First-principles data

[HSE06] LiInSnTe4 in I-4, #82: calculated smallest direct band-gap energy Eg,dir = 1.89 eV
[HSE06] K2TaNbO6 in Cm: calculated smallest direct band-gap energy Eg,dir = 3.81 eV
[r2SCAN+rVV10] NdB2N2Br3 in Pma2, #28 (remark: 4f levels left out): calculated smallest direct band-gap energy Eg,dir = 2.28 eV
[r2SCAN] Cs2InCrBr6 in Fm-3m, #225: calculated smallest direct band-gap energy Eg,dir = 1.00 eV
[r2SCAN] CsSb2F7 in C2: calculated smallest direct band-gap energy Eg,dir = 5.10 eV
[HSE06] Cs2K4HgS3 in R3m, #160: calculated smallest direct band-gap energy Eg,dir = 1.88 eV
[HSE06] InAlTeO6 in R3, #146: calculated smallest direct band-gap energy Eg,dir = 4.00 eV, density = 5.70 g/cm^3, decomposition energy ΔEd (compound minus competing phases) = 72 meV per atom
[HSE06] Mn4Se3S in Pmm2: calculated smallest direct band-gap energy Eg,dir = 2.06 eV
[HSE06] MgZn2P2 in P-3m1, #164: calculated smallest direct band-gap energy Eg,dir = 2.16 eV
[HSE06] NaCaP in P4/nmm: calculated smallest direct band-gap energy Eg,dir = 2.12 eV
[HSE06+D3] Al(NH3)2I3 in C2/m, #12: calculated smallest direct band-gap energy Eg,dir = 3.73 eV, density = 3.70 g/cm^3, decomposition energy ΔEd (compound minus competing phases) = 25 meV per atom
[HSE06] thallium(I) arsenate in P63, #173: calculated smallest direct band-gap energy Eg,dir = 3.58 eV, calculated band-gap energy (incl. SOC) = 3.29 eV
[HSE06] BaTiSi3O9 in P-6c2: calculated smallest direct band-gap energy Eg,dir = 5.06 eV
[HSE06] BiHg2F5 in Pmc21, #26: calculated smallest direct band-gap energy Eg,dir = 3.65 eV
[HSE06] Hf2N2S in P-3m1, #164: calculated smallest direct band-gap energy Eg,dir = 2.98 eV, density = 9.74 g/cm^3, decomposition energy ΔEd (compound minus competing phases) = 17 meV per atom
[r2SCAN] LiBaBr3 in Ama2, #40: calculated smallest direct band-gap energy Eg,dir = 4.87 eV
[HSE06+D3] LuOI in P4/nmm: calculated smallest direct band-gap energy Eg,dir = 4.47 eV, density = 8.11 g/cm^3, decomposition energy ΔEd (compound minus competing phases) = -123 meV per atom
[HSE06] Rb2MgGeCl6 in Pmc21: calculated smallest direct band-gap energy Eg,dir = 3.47 eV
[HSE06] Tl4SnS3 in I4cm, #108: calculated smallest direct band-gap energy Eg,dir = 1.10 eV
[HSE06] KWOF5 in Cm, #8: calculated smallest direct band-gap energy Eg,dir = 6.01 eV
[HSE06] Na2AuP in Cmcm, #63: calculated smallest direct band-gap energy Eg,dir = 0.83 eV
[HSE06] CeTh2O6 in I4/mmm, #139: calculated smallest direct band-gap energy Eg,dir = 3.44 eV
[HSE06] MgZnSn2O6 in R3, #146: calculated smallest direct band-gap energy Eg,dir = 4.02 eV, density = 6.20 g/cm^3, decomposition energy ΔEd (compound minus competing phases) = 44 meV per atom
[HSE06] Ba3TaCuAs4 in P212121, #19: calculated smallest direct band-gap energy Eg,dir = 1.33 eV, density = 6.02 g/cm^3, decomposition energy ΔEd (compound minus competing phases) = 2 meV per atom